DFT results

crystal  case  functional  remark  result
magnesium- and silicon-codoped wurtzite AlN, with 16.7% and 16.7% of cation sites occupied, respectively  (0001) film, in-plane biaxial strain -2%, a single quasi-random Al32Mg8Si8N48 configuration  PBEsol  the same calculation in r2SCAN+rVV10 missed its lab check  electromechanical coupling coefficient k_t² 3.9 %
single Ca atom on free-standing ML h-BN with an B-rich 5-7 tilt grain boundary (B-B bonds, misorientation 21.8°)  deposited from above, final relaxed position  r²SCAN+rVV10  -  atoms-in-molecules (AIM) charge on Ca 0.76 e; Hirshfeld atomic spin moment, Ca 0.64 μB; net magnetic moment (spin) 0 μB; distance of closest approach between Ca and N atoms 2.59 angstrom; distance of closest approach between Ca and B atoms 2.72 angstrom